Calculated properties

Compound; Symmetry; System; Method; Remark; Result
amorphous Si₃N₄ (NH₂: 4.3 nm⁻², NH: 4.3 nm⁻²); -; "Hf atom (in Cl3Hf; bonded to 3 Cl, and to 3 N of the surface) of the adsorbed product of the step N-H* + HfCl4 → N-HfCl3* + HCl, surface concentration Γ = 0.86 nm⁻²"; r²SCAN on r²SCAN+rVV10 geometries; "one small patch, and a learned potential made the glass; the surface is metastable, as it has a lower form; the product may have lower forms"; ground-state QTAIM charge of Hf 2.41 e
a shorted capacitor of polar (Pca21) Hf0.5Zr0.5O2 (001) between Mo(110) electrodes; -; 6 cation planes thick, ordered alloy, bcc Mo strained to fit the film, abrupt single-domain model, polarization counted from cubic fluorite; PBEsol on r²SCAN+rVV10 geometries; "the same calculation in HSE06 missed its lab check; the film is so thin that its interfaces distort its middle"; "electron Schottky barrier height with polarization pointing away from the interface 1.31 eV; electron SBH at the interface on the head side of the polarization vector 1.17 eV; φ_Bp at the interface where P points from the electrode into the film 2.75 eV; hole barrier Φ_h at the interface with positive bound polarization charge 2.89 eV"
gas-phase reaction Ga(OMe)3 + H2O → Ga(OH)(OMe)2 + MeOH; -; -; CCSD(T)//PBE0-D3(BJ); not checked against measurements; ΔH_rxn at 298 K -1.4 kJ/mol
bare monoclinic HfO2(-111); -; ordered monolayer of the thiol C10H5F17S (R-SH → RS* + H*, R = 1H,1H,2H,2H-perfluorodecyl, H* on a surface anion), 2.29 molecules per nm², 1 per cell; rev-vdW-DF2; not checked against measurements; "SAM formation energy per molecule vs the unfunctionalized surface and gas-phase precursor (negative if exothermic) -2.17 eV; SAM formation energy per area vs the unfunctionalized surface and gas-phase precursor (favorable when negative) -5.0 eV/nm²"
densified non-crystalline SiO₂; -; reaction Si-O + H2O → Si-OH + H-O of one molecule with one Si-O bond, one bond selected for low E_product, r = 1.64 Å, θ(Si–O–Si) = 123°, nearest neighbors of attacked Si: 4 O, of leaving O: 2 Si; transition-state theory on r²SCAN+rVV10; "not checked against measurements; the glass is a bond-switching model; may be several orders of magnitude too high; no tunnelling or back reaction"; "lg k at 25 °C (rate constant k in s⁻¹, reactant molecule already beside the bond) -0.7; log10(r/s⁻¹) for the per-bond rate r at 25 °C and an equilibrium gas pressure of 1 bar -9.5"
gas-phase dissociative ionization e⁻ + B(allyl)Cl2 → BCl2 + allyl⁺ + 2 e⁻; -; -; r²SCAN-D4//ωB97X-D3(BJ); not checked against measurements; thermodynamic threshold (T = 0 K) 11.67 eV
C; Fd-3m; Ru on C's site, in its lowest form at each charge; r2SCAN; -; "lowest eigenvalue of the elastic dipole tensor in charge state +1, with the Fermi level at the VBM (positive for lattice expansion) 33.1 eV; middle eigenvalue of the elastic dipole tensor, charge state +1, E_F at the valence band maximum (positive for lattice expansion) 33.1 eV; highest principal component of the elastic dipole tensor, P_max (charge state +1, Fermi level at the valence band maximum, positive for expansion of the host) 40.4 eV"
Si (elemental silicon); -; Reᵢ center, charge -1, spin 1, about Td symmetry, nucleus: Si with 4 Si at 2.35 to 2.36 Å, 8.17 Å from the atom with the most spin, mean of 12 alike; PBEsol on HSE06 geometries; "sensitive to the k-mesh; the isotropic part lacks core polarization"; "²⁹Si isotropic hyperfine coupling constant -4.41 MHz; b(²⁹Si) (A∥ = a + 2b) -0.22 MHz"